Calculations on a Ga–Cu defect pair (GaAs–CuGa) in zinc-blende GaAs (F$\bar{4}$3m) (charge -2, atom: As with 1 Cu at 2.33 Å and 3 Ga at 2.43 to 2.45 Å, 2.3 Å from the defect) with HSE06 ΔSCF on r²SCAN geometries (remark: such values missed their lab check; one k-point can split like atoms by about 0.3 eV) yield an As 3d binding energy shift with respect to the pristine bulk of -0.81 eV. With PBEsol ΔSCF on HSE06 geometries, we obtain for an As atom (bonded to 1 Si at 2.52 Å, 1 Ga at 2.59 Å and 2 In at 2.63 to 2.67 Å; bonded to the added Si; 1.9 Å into the In0.5Ga0.5As from the interface) at a Ga dangling bond (backed by two As and one O) with Si in place of the Ga (charge +1; spin moment 1 μB; 0.5 Å into the In0.5Ga0.5As from the interface) in a stack of Al2O3 on cation-terminated In0.5Ga0.5As(001) (remark: atoms' shifts narrowly missed their lab check; one small model of the interface; the alloy is an ordered stand-in; the mean of any spin-split line; the defect has rebonded away from its first site) an E$_{B}$(As 3d) − ⟨E$_{B}$⟩(As 3d inside defect-free In$_{0.5}$Ga$_{0.5}$As) of 0.47 eV.